Simulation summary

With HSE06 hybrid DFT, we obtain for Li₃Zn₂Sn₄ intermetallic (space group P6₃/mmc) (r2SCAN structure) a G/A (ballistic) across (0001) of 0.172 ×10¹⁵ S/m², a G/A (ballistic) across (101̄0) of 0.262 ×10¹⁵ S/m², a G/A (ballistic) across (112̄0) of 0.256 ×10¹⁵ S/m² and a G/A (ballistic) across (101̄1) of 0.259 ×10¹⁵ S/m².
With harmonic transition-state theory on rev-vdW-DF2, we obtain for the surface reaction CH₃C_ads → CH₃_ads + C_ads at the Ni/Si-terminated (111) surface of NiSi (remark: this method missed its lab check on barriers; the surface itself rearranges) a log10 of the site-normalized backward rate constant in s⁻¹ at unit coverages, 300 °C of -6.6.
Calculations on c-C(C)CCHCHCHCH/Mo(110) with rev-vdW-DF2 (remark: this method missed its lab check) yield a formation energy ΔE_f with respect to gaseous CH₄ and H₂ of 6.01 eV.
Calculations on hydrogen interstitial (H_i) in amorphous InGaZnO₄ (mean over samples, Fermi level at the conduction band minimum, against ½H2) with HSE06 hybrid DFT (remark: a learned potential made the glass; the activation energy is too high, to judge by measurements) yield a ΔE_f(min) + ΔE_m(long-range) for charge state +1 of 0.33 eV.
With scalar-relativistic ωB97M-V, we obtain for a neutral Li atom interacting with a neutral Cu atom in vacuum (lowest electronic state found, relative to the separate atoms) (remark: not checked against measurements) an interatomic potential at 0.7 Å of 64.16 eV, an interatomic potential at 0.8 Å of 37.77 eV, an interatomic potential at 0.9 Å of 22.62 eV, an interatomic potential at 1 Å of 13.82 eV, an interatomic potential at 1.1 Å of 8.556 eV and an interatomic potential at 1.2 Å of 5.258 eV.
Calculations on one impact of a neutral 8 eV He atom on pristine W(100) (incident along the normal, on a line that passes 1.08 Å from W at the top and 1.44 Å from W 1.5 Å below the top, slab at 0 K, depths below the host's highest atom, negative above it) with r2SCAN molecular dynamics (remark: one trajectory, not a mean) yield an instantaneous projectile kinetic energy (t = 0.7 fs) of 7.97 eV, an instantaneous projectile kinetic energy (t = 4 fs) of 7.90 eV, an instantaneous projectile kinetic energy (t = 7.3 fs) of 7.70 eV, an instantaneous projectile kinetic energy (t = 10.7 fs) of 6.87 eV, an instantaneous projectile kinetic energy (t = 14.7 fs) of 3.47 eV and an instantaneous projectile kinetic energy (t = 19.2 fs) of 4.99 eV.
Calculations on Rh on Hf's site in monoclinic HfO2 (space group P21/c) with r2SCAN with HSE06 band edges (remark: less sure for a partly filled d or f shell; the carriers may be the host's own; a charge may not be stable; the host's gap may be too narrow) yield a (+2/+1) thermodynamic transition level above the valence band edge of 0.52 eV and a (+2/+1) thermodynamic transition level below the conduction band edge of 5.17 eV.
Calculations on the reaction O-H* + SiH2I2 → O-SiH2I* + HI on methylated amorphous SiO2 (a model of SiOCH), with 2.8 Si-CH3 and 1.4 OH per nm² (1.45 nm² cell) with ωB97M-V//r2SCAN+rVV10 (remark: r2SCAN+rVV10 missed its lab check on barriers; one patch of a glass that a learned potential made; the slab may have a lower form) yield a reaction barrier from the adsorbed state of 0.92 eV and a transition-state energy relative to the separated reactants of 0.26 eV.
With transition-state theory on rev-vdW-DF2//r2SCAN+rVV10, we obtain for bis(cyclopentadienyl)dimethylhafnium adsorbed on a full inhibitor layer of pyridine (bound by pyridine → pyridine*; 2.5 per nm²) on pristine Ru(0001) (1.57 nm² cell) (remark: not checked against measurements; with estimated vibrations) an activation energy of non-dissociative desorption at 250 °C (Arrhenius) of 0.56 eV, a decadic logarithm of the molecular desorption rate constant in s⁻¹ at 150 °C of 11.1 and a decadic logarithm of the molecular desorption rate constant in s⁻¹ at 250 °C of 12.4.
Calculations on the gas-phase dissociative electron attachment e⁻ + GaMe2(NHtBu) → GaMe(NHtBu) + CH3⁻ with ωB97M-V//ωB97X-D3(BJ) (remark: not checked against measurements) yield a thermodynamic energy threshold E_thr at 0 K of 3.21 eV.
With r2SCAN meta-GGA, we obtain for an O atom (bonded to 2 In and 1 Ga; 3.28 Å from the defect) at an O vacancy (charge +2; the missing O was bonded to 1 In and 2 Ga; nearest metals Ga at 2.1 Å, In at 2.3 Å, Ga at 2.8 Å, In at 3.4 Å and Ga at 3.4 Å) in amorphous InGaO_x (In/Ga = 3/1) (remark: not checked against measurements; a learned potential made the glass; includes a lasting rearrangement of the glass; without the cell's charged background, about 0.2 eV higher per unit of positive charge; with the core hole its sign may differ) an initial-state contribution to the O 1s binding energy shift from the average over O atoms in the defect-free film of -0.28 eV and an O 1s binding energy shift in the initial-state approximation, relative to the same atom without the defect of 0.02 eV.
With HSE06 hybrid DFT, we obtain for a Ge dangling bond (backed by two Ge and one O) near the interface of Al2O3 on Ge(001) (0.8 Å into the Ge from interface 1, the upper (001) face of Ge against Al2O3) (remark: one site in one model; this method failed its lab check on Si and SiC) a thermodynamic transition level ε(0/-1) relative to the Ge valence band maximum of 0.10 eV, a (0/-1) charge transition level below the CBM of Ge of 0.57 eV, an E_t − E_v (0/-1), a-Al₂O₃ of 2.38 eV and a depth of the (0/-1) defect level below the conduction band edge of amorphous Al₂O₃ of 3.06 eV.
With RPBE//rev-vdW-DF2, we obtain for NiCl₂* dissociation to NiCl* + Cl* on Ni-terminated δ-Ni₂Si(100) (cell axes ordered b < a < c) a reaction barrier measured from the adsorbed reactant of 0.22 eV and an energy of the activated complex relative to the reactant in the gas phase of -2.52 eV.
With B2GP-PLYP-D3(BJ)//ωB97X-D3(BJ), we obtain for gaseous SnF2(OH)2 (name: difluorodihydroxotin) (remark: not checked against measurements) an IP_vert of 12.79 eV, an adiabatic ionisation energy of 11.70 eV, a vertical EA of 0.79 eV, an adiabatic electron affinity of 1.72 eV and a vertical detachment energy (VDE) of the anion of 3.44 eV.
With ωB97M-V//ωB97X-D3(BJ), we obtain for gaseous AlMe(SiH3)⁻ (anion of: methyl(silyl)aluminium) a spin degeneracy of the electronic ground state of 1.
With r2SCAN-D4//ωB97X-D3(BJ), we obtain for gaseous LiI (name: lithium iodide) (remark: not checked against measurements) an IP_vert of 8.46 eV, an adiabatic ionisation energy of 8.23 eV, a vertical EA of 0.70 eV, an adiabatic electron affinity of 0.78 eV and a vertical detachment energy (VDE) of the anion of 0.79 eV.